First-principles data

Q: What does HSE06 give for the Si–vacancy complex (Si_Al–V_Al) in corundum (alumina) (charge +1, spin 3/2, about C3 symmetry, nucleus: Al with 6 O at 1.82 to 2.00 Å, 1.93 Å from the atom with the most spin, mean of 3 alike) (remark: the ground state is unsure)?
A: The quadrupole coupling eQVzz/h of ²⁷Al is 3.53 MHz, the field-gradient asymmetry η is 0.62, the net spin on the atom (in its Voronoi cell) is -0.007 electrons, the net s spin on the atom (in its PAW sphere) is -0.003 electrons, the net p spin on the atom (in its PAW sphere) is -0.004 electrons and the net d spin on the atom (in its PAW sphere) is -0.001 electrons.

Task: estimate the DD-PBE0 on HSE06 geometries result for As on Al's site in wurtzite AlN (space group P63mc) (charge +1, spin 1/2, about Cs symmetry, nucleus: Al with 4 N at 1.87 to 1.91 Å, 1.91 Å from the atom with the most spin) (remark: this charge is never the stable one).
Answer: quadrupole coupling eQVzz/h of ²⁷Al 4.41 MHz and net spin on the atom (in its Voronoi cell) 0.004 electrons